At the PBEsol on HSE06 geometries level, the Mg_Al–O_N pair in wurtzite aluminum nitride (charge +1, spin 1/2, about Cs symmetry, nucleus: Al with 4 N at 1.87 to 1.91 Å, 1.91 Å from the atom with the most spin, mean of 2 alike) shows an aluminum-27 nuclear quadrupole coupling eQV_zz/h of 4.40 MHz and a N↑ − N↓ in the atom's Voronoi cell of 0.000 electrons.